Calculated properties

DFT (r2SCAN) run on trigonal Pd₂Al₃ (space group #164), substitutional Pd on the Al sublattice paired with a single Al vacancy (remark: this method missed its lab check on diffusion in compounds; its lowest form is 2 × Al vacancy plus Pd interstitial; a lower path may exist) finished: Em (∥ c) from the lowest metastable minimum on the path = 1.09 eV, activated-state energy for defect transport in the c direction, measured from the unreconstructed structure = 0.91 eV
r²SCAN+rVV10 run on 4H-SiC(0001), with one H on each top Si atom, etch step (*C)3SiH + CH3(g) → (*C)3Si• + CH4(g) (CH3• taking H), 0.98 nm² cell (remark: not checked against measurements; on the hexagonally stacked one of this polytype's two terraces) finished: adsorption energy ΔE_ads of the unreacted species (more negative = more strongly bound) = -0.09 eV, reaction energy from separated reactants to separated products = -0.72 eV, reaction energy ΔEr (free reactants to adsorbed products, desorption excluded) = -0.82 eV, E_des of the gaseous product = 0.09 eV
ωB97M-V/C-PCM//B3LYP-D4 run on aqueous germanium–germanium bond oxidation in the GeH(GeH₃)₂–GeH₃ cluster model of Ge with HO₂⁻ as the oxidant, 3 additional explicit water molecules, 1 M etchant, single-step oxidation (remark: this method missed its lab check) finished: Gibbs energy change ΔG for forming the prereaction complex from the separated reactants at 25 °C = 29.3 kJ/mol, Gibbs energy of the transition state relative to the separated reactants (2 Ge-O bonds form, Ge-Ge breaks and O-O breaks, 25 °C) = 110.3 kJ/mol, ΔGPC relative to isolated reactants (T = 25 °C) = -312.2 kJ/mol
LAK ΔSCF on r²SCAN geometries run on amorphous In-Ga-Zn oxide (In:Ga:Zn = 4:2:3), O atom (neighbours Ga at 1.84 Å (which has 4 O), Ga at 1.84 Å (4 O), Zn at 1.99 Å (4 O)), defect-free, quenched sample 3 (remark: not checked against measurements; a learned potential made the glass) finished: O 1s binding energy relative to the average for oxygen in the defect-free film = 0.65 eV
CCSD(T)//ωB97X-D3(BJ) run on reaction WFCl₂(g) + e⁻ → WCl₂⁻(g) + F(g) (remark: not checked against measurements; a ground state's spin is unsure) finished: 0 K thermochemical threshold energy = 3.62 eV
r²SCAN + SOC + Boltzmann transport run on tetragonal YAu₂Si₂ (space group #139) (remark: the same calculation in r2SCAN missed its lab check) finished: phonon-limited electron mean free path at 295 K along the a axis, calculated as ρλ divided by the phonon-limited resistivity = 8.83 nm, EMFP at 295 K, ∥ c (ρλ product / phonon-limited resistivity) = 8.05 nm, current-weighted average electronic mean free path in the a direction at 295 K = 9.49 nm, c-axis electron mean free path at 295 K (current-weighted average) = 8.43 nm
DFT-PBEsol run on monoclinic IGZO (InGaZnO₄) (space group #10), Sᵢ diffusion, with its cations ordered, path: the lowest for long-range travel along one line, charge 0 (remark: a rival form or path lies close; not checked against measurements) finished: ΔP_min, lowest principal value of the transition-state elastic dipole tensor less the orientational average of the ground-state one (P > 0 for expansion) = -9.3 eV, middle eigenvalue of ΔP = P_saddle − ⟨P_ground state⟩, with ⟨ ⟩ the average over orientations (positive for lattice expansion) = 1.9 eV, highest principal value of the activation elastic dipole tensor (saddle point minus orientation-averaged ground state, positive for expansion) = 9.3 eV
RPBE//r²SCAN+rVV10 run on Si(111) whose top-layer Si atoms each carry one H, etch step (*Si)3SiH + H2O2(g) → (*Si)2SiH(OH) + *Si(OH) (H2O2 breaking the Si-Si back bond), A = 1.15 nm² per surface cell (remark: not checked against measurements) finished: adsorption energy E_ads prior to reaction, with negative values for exothermic adsorption = 0.16 eV, energy of reaction, separated reactants to product = -2.43 eV
ωB97M(2)//PBE0-D3(BJ) run on gas-phase reaction Al(CH3CH(CH3)O)(CH3)2 → Al(CH3)3 + CH3CHO (remark: the same calculation in ωB97M-V missed its lab check on main-group barriers; the saddle lies below the separated products) finished: activation enthalpy at 298 K (one step) = 167.3 kJ/mol
RPBE//r²SCAN+rVV10 run on Mo(110), with half a layer of O in threefold hollows (2×1), reaction N2H4 → NHNH2* + H* (dissociative adsorption), 1.12 nm² cell (remark: not checked against measurements) finished: E_ads of the unreacted molecule (negative = bound) = -0.58 eV, product energy referenced to the separated reactants = -0.56 eV, reaction energy at the most stable site found, from separated reactants to product = -1.27 eV
r²SCAN+rVV10 with PBEsol's Born charges and ε∞ run on rutile TiO₂ supercell (8 formula units) with 1 Si substituting for Ti, single-domain pseudomorphic (101) film on SnO₂, P1 symmetry, referred to the ideal rutile axes, at constant strain and 0 K (remark: this method missed its lab check; the cell is polar, so this may be a frozen ferroelectric's response; undoped rutile TiO2 comes out much too soft) finished: Tr(ε_static)/3 = 81.7, out-of-plane static dielectric constant = 54.4, static κ along the a axis = 80.5, b-axis static k value = 83.3, static dielectric constant along c = 81.3
B3LYP-D4/C-PCM run on second transition state in the aqueous cleavage of the Si-O bond of Si(OSiH3)3-OH (a cluster model of SiO2) by H2O2 (keeping its O-O bond), 3 further explicit waters, etchant at 1 mol/L, associative path; at this point: Si-O breaks finished: Si(central)–O(leaving) bond length = 2.236 Å, modulus of the imaginary frequency ωi = 110 cm-1
DFT (r2SCAN) run on 3C-SiC (F-43m) with B on 3.12% of the Si sites (1.5×10²¹ cm⁻³), periodic array of neutral dopants, at the undoped r2SCAN lattice (remark: not checked against measurements) finished: change in the hole Fermi energy due to spin-orbit coupling (measured down from the valence band edge, rigid-band undoped host, same hole count) = 0.005 eV
harmonic transition-state theory on rev-vdW-DF2 run on dissociation step BN(a) → B(a) + N(a) on TiAl(110) (γ phase, Al termination) (remark: this method missed its lab check on barriers) finished: base-10 logarithm of the forward reaction rate constant in s⁻¹ at 200 °C = 4.9, base-10 logarithm of the forward reaction rate constant in s⁻¹ at 300 °C = 6.4, base-10 logarithm of the forward reaction rate constant in s⁻¹ at 400 °C = 7.4, log10 of the reverse rate constant in s⁻¹ at 300 °C, per site at unit coverages = 4.8
r²SCAN+rVV10 run on Al_2 on clean β-Mo₂N(001), most stable configuration found, no reaction with the surface (remark: this method missed its lab check; the slab's magnetism may be an artefact) finished: island binding energy per atom with respect to well-separated adatoms (> 0 if bound) = 0.07 eV, adatom detachment energy (one atom, final state an isolated adatom) = 0.14 eV, per-atom energy with the bulk metal as zero = -0.40 eV, cohesive energy per atom of the adsorbed cluster, including its bonding to the surface, vs. free atoms (positive = bound) = 4.14 eV
LAK on r²SCAN geometries run on amorphous InZnO_x (In/Zn = 1/2), In atom (bonded to 6 O; 3.58 Å from the defect) at an O vacancy holding one H (charge +1; as H on metal; the missing O was bonded to 1 In and 2 Zn; nearest metals Zn at 1.9 Å, In at 2.0 Å, Zn at 2.0 Å, In at 3.2 Å and Zn at 3.3 Å) (remark: such values missed their lab check, which had only other elements; a learned potential made the glass) finished: ¹¹⁵In NQCC (C_Q) = 128 MHz